First-principles data

Within ωB97X-D3(BJ), gaseous CrBr⁺ (quintet, cation of: chromium monobromide) is found to have a Hirshfeld charge on the Cr atom of 1.07 e, a Hirshfeld charge on the Br atom of -0.07 e, a Hirshfeld spin population on the Cr atom of 3.95 and a Hirshfeld spin population on the Br atom of 0.05.

the surface reaction CH₃O(a) → CH₃(a) + O(a) on the N termination of ε-TaN(101̄1) was studied in rev-vdW-DF2 (remark: not checked against measurements), where its reaction energy (each species adsorbed separately) equals -1.42 eV.

Within PBEsol ΔSCF on r²SCAN+rVV10 geometries, an O atom (in C9H24NO3Si, which has no bond to the surface; bonded to C and Si; one of 3 alike) of reacted (3-aminopropyl)triethoxysilane (turned into C9H24NO3Si (with H from the slab, with no bond to the surface)) on Ru(0001), with a full layer of H in fcc hollows (coverage 0.63 per nm²) (remark: not checked against measurements; other products may be lower; the hole is probably overscreened in this small cell) is found to have a core-level O 1s binding-energy shift (relative to O bonded to C and Si in gaseous APTES, after adding the adsorbate-free surface's work function) of 1.02 eV.

I in place of one Pt atom 2.3 Å below the Pt(111) surface was studied in r²SCAN+rVV10 on rescaled rev-vdW-DF2 geometries (remark: the same calculation in rev-vdW-DF2 missed its lab check on pure metals), where its substitution energy (I taken from gaseous HI minus ½ H2, Pt returned to solid Pt) equals 1.77 eV and its segregation energy (from the like site 4.6 Å deep, negative if this site is favored) equals -0.61 eV.

Within r²SCAN+rVV10, the reaction SiH4(g) + H* → SiH3* + H2(g) (exchange with a surface group; the molecule's H atom bonds to the surface group's H atom, and the rest of the molecule stays on the surface) at a surface P atom on H:GaP(001)-2×2 (1 H atom per dimer, A_cell = 1.18 nm²) (remark: not checked against measurements) is found to have an adsorption energy before reaction (negative if bound) of -0.25 eV, a reaction energy (from the separated reactants to the separated products) of 0.39 eV, a reaction energy (from the separated reactants to the adsorbed products, before desorption) of 0.36 eV and a desorption energy of the gaseous product of 0.03 eV.

Within DFT-HSE06, hexagonal RuHfP (r2SCAN-relaxed structure) is found to have a product ρλ of resistivity and mean free path (constant mean free path, along a) of 29.3 ×10⁻¹⁶ Ω m², a product ρλ of resistivity and mean free path (constant mean free path, along c) of 11.5 ×10⁻¹⁶ Ω m² and a product ρλ of resistivity and mean free path (constant mean free path, from the conductivity's mean over directions) of 19.3 ×10⁻¹⁶ Ω m².

Within r²SCAN+rVV10, Mo(CO)6 adsorbed on bare Rh(111) (coverage 1.01 per nm², intact) (remark: this method missed its lab check; at best metastable, as a reacted form is lower in r2SCAN+rVV10) is found to have an adsorption energy (negative if bound) of -0.63 eV.

Within HSE06 ΔSCF on HSE06+D3(BJ) geometries, an O atom (bonded to 1 H at 0.96 Å and 2 Al at 1.82 to 1.88 Å; 0.5 Å from the defect's centre; 1.9 Å into the amorphous Al2O3 from the interface) at an O dangling bond (backed by two Al) with added H (charge 0; 1.7 Å into the amorphous Al2O3 from the interface) in a stack of a-Al₂O₃ on monolayer MoS₂ (remark: atoms' shifts narrowly missed their lab check; one small model of the interface; includes a wider rearrangement of the stack) is found to have a core-level O 1s binding-energy shift (relative to the same atom without the defect) of -0.11 eV.

A Si atom (bonded to 4 Mo of the surface) of reacted SiH2I2 (split into Si (on Mo), 2 × H (on Mo) and 2 × I (on Mo)) on uncovered (110) face of molybdenum (adsorption density 0.89 nm⁻²) was studied in r²SCAN ΔSCF on r²SCAN+rVV10 geometries (remark: not checked against measurements; other products may be lower), where its core-level Si 2p3/2 binding-energy shift (relative to Si bonded to 2 H and 2 I in gaseous SiH2I2, after adding the adsorbate-free surface's work function) equals -5.28 eV, its initial-state part of the Si 2p3/2 shift (relative to Si bonded to 2 H and 2 I in gaseous SiH2I2, after adding the adsorbate-free surface's work function) equals -1.84 eV and its final-state (screening) part of the Si 2p3/2 shift (relative to Si bonded to 2 H and 2 I in gaseous SiH2I2, after adding the adsorbate-free surface's work function) equals -3.44 eV.

Interstitial B in 4H-SiC (P63mc) (4H polytype, charge +2, spin 1/2, about C3v symmetry, nucleus: Si with 4 C at 1.87 to 2.02 Å, 3.67 Å from the atom with the most spin, mean of 3 alike) was studied in DD-PBE0 on HSE06 geometries, where its net spin on the atom (in its Voronoi cell) equals 0.018 electrons.

Within r²SCAN+rVV10, the reaction Ru(tmm)(CO)3 → Ru(tmm)(CO)2* + CO (Ru(tmm)(CO)3 = tricarbonyl(trimethylenemethane)ruthenium) at a full inhibitor layer of benzoic acid (bound by PhCOOH + OH* → C7H5O2* + H2O; 0.7 per nm²) on methylated amorphous SiO2 (a model of SiOCH), with 2.8 Si-CH3 and 1.4 OH per nm² (1.45 nm² cell) (remark: one patch of a glass that a learned potential made; the slab may have a lower form) is found to have a reacting Ru-O distance at the transition state of 2.73 Å and a reacting Ru-C distance at the transition state of 2.82 Å.

Within r²SCAN+rVV10, the etch step *GaCl + HCl(g) → *GaCl-Cl + H (on 1 N) (HCl splitting its H-Cl bond; once the site has reacted with 1 HCl) on bare (101̄0) surface of GaN (in-plane cell area of 0.99 nm²) is found to have a calculated gap of the thin slab with its surface states (before the step) of 1.99 eV.

Within B3LYP-D4/C-PCM, the aqueous Si(SiH₃)(OH)₂-H + OH⁻ reaction (Si-H cleavage, Si cluster model) (3 extra explicit H2O, [etchant] = 1 M, associative pathway) (remark: this method missed its lab check) is found to have a Gibbs energy rise at 25 °C (between the two points that set ωB97M-V's barrier) of 57.4 kJ/mol.

the gas-phase reaction MoH2(EtCp)2 → Mo(EtCp)2 + H2 was studied in r²SCAN-D4//PBE0-D3(BJ) (remark: not checked against measurements), where its reaction enthalpy at 298 K equals 112.8 kJ/mol.

Within r²SCAN-D4//ωB97X-D3(BJ), the gas-phase dissociative electron attachment e⁻ + SiMe3Et → SiMe3 + C2H5⁻ (remark: not checked against measurements) is found to have a thermochemical threshold energy at 0 K of 3.84 eV.

substitutional Si on the Ga site plus added H near the a-SiO₂/a-InGaZnO₄ heterointerface (interface model 2) (within non-crystalline InGaZnO₄, 4.2 Å from interface no. 1) was studied in DFT-HSE06 (remark: one site in one model; not checked against measurements), where its passivation reaction energy (negative if exothermic) exchanging atoms with H2 molecules (Fermi level at mid-gap of amorphous InGaZnO4) equals -1.45 eV.

Bis(dimethylamino)dimethylsilane adsorbed on amorphous WO3 with 4.1 OH per nm² (a model of tungsten's native oxide) (1.46 nm² cell) was studied in optB88-vdW//r²SCAN+rVV10 (remark: not checked against measurements; one patch of a glass that a learned potential made), where its molecular adsorption energy (negative if bound) equals -1.40 eV.

B20 rhodium silicide (P2₁3) was studied in DFT-r2SCAN (remark: not checked against measurements), where its product ρλ of resistivity and mean free path (constant mean free path) equals 76.5 ×10⁻¹⁶ Ω m².

A Zn atom (bonded to 4 O; 3.36 Å from the defect) at interstitial H (charge +1; as a hydroxyl; nearest metals Zn at 2.6 Å, Zn at 2.6 Å, In at 2.6 Å, Zn at 2.8 Å and Zn at 2.8 Å) in amorphous indium gallium zinc oxide with an atomic ratio of In:Ga:Zn = 5:1:6 was studied in DFT-r2SCAN (remark: such values missed their lab check; a learned potential made the glass; includes a lasting rearrangement of the glass), where its quadrupole coupling C_Q of ⁶⁷Zn equals -14.0 MHz and its field-gradient asymmetry η equals 0.59.

The reaction Ru(tmm)(CO)3 → Ru(tmm)(CO)2* + CO* (Ru(tmm)(CO)3 = tricarbonyl(trimethylenemethane)ruthenium) at a full inhibitor layer of (dimethylamino)trimethylsilane (bound by SiMe3(NMe2) → SiC5H14N* + ½ H2; 2.0 per nm²) on clean (110) facet of W (supercell area of 1.48 nm²) was studied in optB88-vdW//r²SCAN+rVV10 (remark: not checked against measurements; the inhibitors move aside, over an unknown barrier; the top may be a constrained point on the way into the layer), where its transition-state energy (relative to the separated reactants) equals 1.20 eV and its shift of the transition-state energy by the inhibitor (inhibited less uninhibited surface, each at its best site) equals 5.75 eV.

Within DD-RSH-CAM, a Sb atom occupying an In lattice site (SbIn) in ordered In₀.₇₅Al₀.₂₅As (P4̄3m) (ordered alloy) (remark: spin-orbit coupling matters here, and is left out) is found to have a transition level above valence band (+2/+1) of 0.77 eV, a transition level below conduction band (+2/+1) of 0.38 eV, a transition level above valence band (+1/0) of 1.11 eV and a transition level below conduction band (+1/0) of 0.04 eV.

the reaction of adsorbed Ti(CH₃)F₃ with adsorbed H to form adsorbed TiF₃ and adsorbed CH₄ on the Al-terminated (110) facet of Al₃Ti was studied in optB88-vdW//rev-vdW-DF2 (remark: the same calculation in rev-vdW-DF2 missed its lab check), where its activation barrier from the separately adsorbed reactants equals 0.91 eV.

Within RPBE//r²SCAN+rVV10, the removal of one surface atom as CF3(g) on F-adsorbed diamond(100) (θ = 23.7 F/nm², clean starting surface: 2×1, symmetric dimers) (cell area 1.01 nm²) (remark: not checked against measurements; a rebuilt layer, which a real surface needn't reach; an upper bound; r2SCAN+rVV10's magnetism here may be an artefact) is found to have a removal energy (at the easiest site found, with any ligands taken from the surface) of 2.76 eV.

A Ga atom (bonded to 4 O; 2.96 Å from the defect) at interstitial H (charge -1; as H on metal; nearest metals Zn at 1.6 Å, Zn at 1.8 Å, Ga at 2.8 Å, Ga at 3.0 Å and In at 3.1 Å) in amorphous InGaZnO4 (cooled at 3 K/ps) was studied in HSE06 on r²SCAN geometries (remark: such values missed their lab check; a learned potential made the glass; usually not the lowest form at this charge), where its quadrupole coupling C_Q of ⁷¹Ga equals 14.0 MHz.

Within HISS, a Si dangling bond backed by two Si and one Ge near the SiO₂/Si₀.₅Ge₀.₅(001) interface, with the Si₀.₅Ge₀.₅ strained to Si (0.8 Å into the Si0.5Ge0.5 from interface 2, total charge 0, reaction: Si• + HF → Si-F + H) (remark: one path at one site in one model; the bonds that change differ from those named; the released atom ends up bonded, not free; not checked against measurements) is found to have a forward barrier of 1.49 eV, a reverse barrier of 2.17 eV and a reaction energy (final less initial state) of -0.68 eV.

Within rev-vdW-DF2, the band of the Ge-H stretch of GeH2 bonded to two Si (the higher in wavenumber of 2 such; one mode per cell) at the reacting site before the step H* + H* → H2(g) (with one atom from each of two neighbouring top atoms that aren't dimerised (SiH-H and GeH-H); each site atom also has an outer H) on H-covered Si(001)-2×1 (2.4 nm² cell) (remark: not checked against measurements) is found to have an infrared intensity (per cell, field normal to the surface) of 8.3 km/mol.

PtCl(CO)* ⟶ Pt(CO)* + Cl* at the Si-terminated (011) facet of PtSi (lattice constants b < a < c) was studied in optB88-vdW//rev-vdW-DF2 (remark: this method puts whole depositions too far uphill), where its reaction energy (each species adsorbed separately) equals -0.73 eV.

the gas-phase dissociative electron attachment e⁻ + TiClBr2 → TiClBr⁻ + Br was studied in r²SCAN-D4//ωB97X-D3(BJ) (remark: not checked against measurements; a ground state's spin is unsure), where its thermochemical threshold energy at 0 K equals 2.58 eV.

a free pair of neutral chlorine and vanadium atoms (lowest state found, E(AB) − E(A) − E(B)) was studied in scalar-relativistic CCSD(T) (remark: not checked against measurements), where its interaction energy (1.2 Å apart) equals 29.49 eV, its interaction energy (1.3 Å apart) equals 18.22 eV and its interaction energy (1.4 Å apart) equals 10.59 eV.

An O atom (bonded to 2 Ga and 2 Zn at 1.88 to 2.19 Å) in amorphous indium gallium zinc oxide with an atomic ratio of In:Ga:Zn = 1:3:6 (defect-free quenched configuration #3) was studied in DFT-r2SCAN (remark: such values missed their lab check; a learned potential made the glass), where its quadrupole coupling C_Q of ¹⁷O equals 1.87 MHz and its field-gradient asymmetry η equals 0.55.

Within ωB97M-V//ωB97X-D3(BJ), the gas-phase dissociative ionization e⁻ + SiCl3(NMe2) → SiCl3 + NMe2⁺ + 2 e⁻ (remark: not checked against measurements; a ground state's spin is unsure; the ion is taken intact, though it has a lower isomer) is found to have a thermochemical threshold energy at 0 K of 13.03 eV.

Within DFT-r2SCAN, an O vacancy with 2 neighboring O replaced by 2 N, near the a-HfO₂/a-In₂O₃ interface (within non-crystalline In₂O₃, 1.3 Å from interface no. 1) (remark: one site in one model; a nearby site is lower; a lower state of another sort isn't counted; a lower structure may be missing; not checked against measurements) is found to have a passivation reaction energy (negative if exothermic) exchanging atoms with N2 molecules and O2 molecules (Fermi level at mid-gap of amorphous In2O3) of 8.20 eV.